formula & case & method & remark & result \\
\hline
clean m-HfO$_2$($\bar{1}$11) & Cl atom (bonded to Hf of the surface) of the adsorbed product of the step TiCl3* → TiCl2* + Cl* (earlier: TiCl4 dissociates at its bond to Cl), surface coverage 0.76 nm⁻² & HSE06 ΔSCF on r2SCAN+rVV10 geometries & its lab check passed, but had no case like this; the product may have lower forms & Cl 2p3/2 core-level binding energy (CLBE, from the surface's pre-adsorption vacuum level, aligned to one measured peak) 203.35 eV \\
uncovered, distorted (100) face of TaN in its cubic phase & Cl atom (in ClMoO2; bonded to Mo) of the adsorbed product of the step MoO2Cl2 → MoO2Cl* + Cl*, surface coverage 0.65 nm⁻² & RPBE ΔSCF on r2SCAN+rVV10 geometries & its lab check passed, but had no case like this; the thin slab distorts; the surface is metastable, as it has a lower form; the program warned about the relaxation's electronic state; the slab is probably too thin, so it may be 0.4 eV off; the product may have lower forms & binding energy of the Cl 2p3/2 photoemission line (zero at the Fermi level, calibrated using one measured line) 198.23 eV \\